Q: What does HSE06 give for a neutral H_i center in tetragonal Al2CO [I-42d, No. 122] (supercell of 32 atoms) (remark: doubtful)?
A: The net μ_spin per cell is 0.250 Bohr magnetons and the highest spin magnetic moment among all atomic sites is 0.004 Bohr magnetons.

Q: What does PBEsol give for a Co_Ni center (next to 12 Ni) in tetragonal CrNi3 [P4/mmm, No. 123] (substitution level 1/27) (remark: doubtful)?
A: The net μ_spin per cell is 5.589 Bohr magnetons.

Task: estimate the TASK result for a N_O center in rhombohedral KAlC2O6 [R-3, No. 148] (16.7% N substitution).
Answer: net μ_spin per cell 0.999 Bohr magnetons and highest spin magnetic moment among all atomic sites 0.658 Bohr magnetons

Task: estimate the HSE06 result for a La_Ba center (site 2 of 2) in trigonal Ba3NbFe2O9 [P-3m1, No. 164] (16.7% La substitution) (remark: doubtful: the cells may be in different spin or electronic states, so their differences needn't come from the stated change).
Answer: net μ_spin per cell 17 Bohr magnetons